When LiNbO3-type FeScO3 in R3c is calculated with r2SCAN+U, with HSE06's ε∞, the wavenumber of the highest vibrational mode at the Brillouin zone center with TO–LO splitting is 713 cm⁻¹.
We ran r2SCAN+U, with HSE06's ε∞ on orthorhombic iron(III) antimonate (FeSbO₄) in Cmmm and found that its wavenumber of the highest vibrational mode at the Brillouin zone center with TO–LO splitting is 794 cm⁻¹.
We ran r2SCAN+U+rVV10, with HSE06's ε∞ on Gd2W4O15 in P-1 and found that its wavenumber of the highest vibrational mode at the Brillouin zone center with TO–LO splitting is 994 cm⁻¹ and its total hyperbolic bandwidth is 606 cm⁻¹.
We ran r2SCAN+U, with HSE06's ε∞ on rhombohedral MoV₃O₆ in R3 and found that its wavenumber of the highest vibrational mode at the Brillouin zone center with TO–LO splitting is 697 cm⁻¹.
We ran r2SCAN+U, with HSE06's ε∞ on monoclinic Mn₂BaO₄ in P2₁/m and found that its wavenumber of the highest vibrational mode at the Brillouin zone center with TO–LO splitting is 702 cm⁻¹.
We ran r2SCAN+U, with HSE06's ε∞ on cubic Sn₄Cu₃CaO₁₂ in Im3̄ and found that its wavenumber of the highest vibrational mode at the Brillouin zone center with TO–LO splitting is 730 cm⁻¹.
We ran r2SCAN+U, with HSE06's ε∞ on monoclinic Ca₂NiO₆H₆ in P2₁/c and found that its wavenumber of the highest vibrational mode at the Brillouin zone center with TO–LO splitting is 3745 cm⁻¹ and its Δn(0) is 1.22.
We ran r2SCAN+U, with HSE06's ε∞ on pseudobrookite ferric titanate and found that its wavenumber of the highest vibrational mode at the Brillouin zone center with TO–LO splitting is 848 cm⁻¹ and its maximum refractive index n over all polarization directions is 2.29.
When monoclinic Fe₃P₄O₁₄ in P2₁/c is calculated with r2SCAN+U, with PBEsol+U's ε∞, the wavenumber of the highest vibrational mode at the Brillouin zone center with TO–LO splitting is 1245 cm⁻¹ and the 1/ε∞ − 1/ε_0 is 0.144.
When monoclinic V₅O₁₂ in P2₁/c is calculated with r2SCAN+U, with HSE06's ε∞, the wavenumber of the highest vibrational mode at the Brillouin zone center with TO–LO splitting is 1044 cm⁻¹ and the maximum refractive index n over all polarization directions is 2.30.
We ran r2SCAN+U, with HSE06's ε∞ on orthorhombic copper niobate (CuNb₂O₆) in Pbcn and found that its wavenumber of the highest vibrational mode at the Brillouin zone center with TO–LO splitting is 925 cm⁻¹ and its maximum refractive index n over all polarization directions is 2.24.
We ran r2SCAN, with HSE06's ε∞ on CdMn2SnO6 in R3 and found that its wavenumber of the highest vibrational mode at the Brillouin zone center with TO–LO splitting is 610 cm⁻¹ and its Δn(0) is 0.0753.
When rhombohedral V₃PaO₆ in R3 is calculated with r2SCAN, with HSE06's ε∞, the wavenumber of the highest vibrational mode at the Brillouin zone center with TO–LO splitting is 618 cm⁻¹.
We ran r2SCAN+U, with HSE06's ε∞ on orthorhombic WO₅P in Pna2₁ and found that its wavenumber of the highest vibrational mode at the Brillouin zone center with TO–LO splitting is 1258 cm⁻¹ and its maximum refractive index n over all polarization directions is 2.26.
When tetragonal TiMnLiO₄ in P4₃22 is calculated with r2SCAN, with HSE06's ε∞, the wavenumber of the highest vibrational mode at the Brillouin zone center with TO–LO splitting is 773 cm⁻¹ and the Δn(0) is 1.23.
We ran r2SCAN, with HSE06's ε∞ on rhombohedral RhFeCa₃O₆ in R3̄c and found that its wavenumber of the highest vibrational mode at the Brillouin zone center with TO–LO splitting is 685 cm⁻¹.
When Na2MnSiO4 in Pc is calculated with r2SCAN, with HSE06's ε∞, the wavenumber of the highest vibrational mode at the Brillouin zone center with TO–LO splitting is 985 cm⁻¹.
When monoclinic BaMo₂O₁₄P₃ in Cc is calculated with r2SCAN+U, with HSE06's ε∞, the wavenumber of the highest vibrational mode at the Brillouin zone center with TO–LO splitting is 1227 cm⁻¹ and the negative-permittivity bandwidth in the 770–1250 cm⁻¹ range is 11.6 cm⁻¹.
We ran r2SCAN+U, with HSE06's ε∞ on CoCaSi₂O₆ pyroxene and found that its wavenumber of the highest vibrational mode at the Brillouin zone center with TO–LO splitting is 1130 cm⁻¹ and its Δn(0) is 0.389.
We ran r2SCAN+U, with HSE06's ε∞ on post-perovskite iron sesquioxide and found that its wavenumber of the highest vibrational mode at the Brillouin zone center with TO–LO splitting is 663 cm⁻¹ and its maximum refractive index n over all polarization directions is 2.81.
We ran r2SCAN+U, with HSE06's ε∞ on orthorhombic Fe₂Sr₃O₅ in Immm and found that its wavenumber of the highest vibrational mode at the Brillouin zone center with TO–LO splitting is 651 cm⁻¹ and its Δn(0) is 0.247.
When tetragonal W₂Y₂O₇ in I4₁/a is calculated with r2SCAN+U, with HSE06's ε∞, the wavenumber of the highest vibrational mode at the Brillouin zone center with TO–LO splitting is 763 cm⁻¹ and the maximum refractive index n over all polarization directions is 2.46.
When tetragonal Cu₃YBa₂O₆ is calculated with r2SCAN+U, with HSE06's ε∞, the wavenumber of the highest vibrational mode at the Brillouin zone center with TO–LO splitting is 669 cm⁻¹ and the Δn(0) is 0.0578.
When ZnMnTi2O6 in R3 is calculated with r2SCAN+U, with HSE06's ε∞, the wavenumber of the highest vibrational mode at the Brillouin zone center with TO–LO splitting is 772 cm⁻¹ and the maximum refractive index n over all polarization directions is 2.29.